Simulation summary

AlTi15O32 (space group P-4m2) by r2SCAN+U (remark: the magnetic order is undecided) -> magnetic moment 0.02 Bohr magnetons per atom
Sc2Rh3Ga9 (space group C2/c) by r²SCAN -> magnetic moment 0.00 Bohr magnetons per atom
Sc25Te36 (space group C2/m) by r2SCAN+rVV10 -> magnetic moment 0.00 Bohr magnetons per atom
Zn8Be8Ge16PN31 (space group P1) by B3LYP -> magnetic moment 0.00 Bohr magnetons per atom
CeY5TaN8 (space group Immm) by r²SCAN -> magnetic moment 0.00 Bohr magnetons per atom
Zn2Fe3RhO8 (space group R-3m) by r2SCAN+U -> magnetic moment 0.00 Bohr magnetons per atom
KScS2 (space group R-3m) by r2SCAN+rVV10 -> magnetic moment 0.00 Bohr magnetons per atom
Mg2Sc7InZrTe14Se2 (space group R3m) by r²SCAN -> magnetic moment 0.00 Bohr magnetons per atom
Ba2BiI (space group C2/c) by r2SCAN+rVV10 -> magnetic moment 0.00 Bohr magnetons per atom
Na3Ca2NbO6 (space group Fddd) by GGA-PBEsol -> magnetic moment 0.00 Bohr magnetons per atom
Rb3Hg2F7 (space group Cmcm) by r2SCAN+rVV10 -> magnetic moment 0.00 Bohr magnetons per atom
Ag3Zn2Ga (space group P2_1/m) by r²SCAN -> magnetic moment 0.00 Bohr magnetons per atom
Li5NiCo3Si3O12 (space group Pc) by r2SCAN+U -> magnetic moment 0.00 Bohr magnetons per atom
TiCoGa5 (space group P4/mmm) by BEEF-vdW -> magnetic moment 0.00 Bohr magnetons per atom
CuIn2AsS2 (space group I-4m2) by r²SCAN -> magnetic moment 0.00 Bohr magnetons per atom
purple gold (AuAl2) by r²SCAN -> magnetic moment 0.00 Bohr magnetons per atom
PtCd3 (space group Pm-3m) by r²SCAN -> magnetic moment 0.00 Bohr magnetons per atom
VMo6S8 (space group P1) by r²SCAN -> magnetic moment 0.09 Bohr magnetons per atom
Ho6AsP4 (space group Cmcm) by r²SCAN (remark: 4f moments left out) -> magnetic moment 0.00 Bohr magnetons per atom
MgHgS2 (space group I-42d) by r²SCAN -> magnetic moment 0.00 Bohr magnetons per atom
Ra2InPaO6 (space group P-3m1) by r²SCAN -> magnetic moment 0.00 Bohr magnetons per atom
LaYSi2B2O10 (space group Pc) by HSE -> magnetic moment 0.00 Bohr magnetons per atom
Hg3BeTe4 (space group P-43m) by r2SCAN+rVV10 -> magnetic moment 0.00 Bohr magnetons per atom
CaYMnNbO6 (space group Pc) by r²SCAN -> magnetic moment 0.00 Bohr magnetons per atom